At the r2SCAN level, V2WOs [Fm-3m] shows a mean energy of a set of vacancies of 2.47 eV.
At the r2SCAN level, the monoclinic Y4In2O (001) surface [No. 11] shows a work function of 3.65 eV.